Calculated properties

ScRe2BC (No. 63) / r2SCAN / theoretical density: 11.65 g/cc / cohesive energy: 6.97 eV/atom / DOS at EF: 0.307 per eV per atom
Y3S7 (No. 229) / r2SCAN / theoretical density: 3.88 g/cc / E_compound − E_competing phases: 406 meV per atom / cohesive energy: 4.70 eV/atom / DOS at EF: 0.39 per eV per atom
ordered Rb0.5Na0.5AlSn0.5Si0.5 (No. 129) / r2SCAN / theoretical density: 3.28 g/cc / cohesive energy: 2.97 eV/atom / DOS at EF: 0.183 per eV per atom
TlLaTe4 (P4/nbm) / r2SCAN+rVV10 / theoretical density: 6.79 g/cc / E_compound − E_competing phases: 23 meV per atom / cohesive energy: 3.67 eV/atom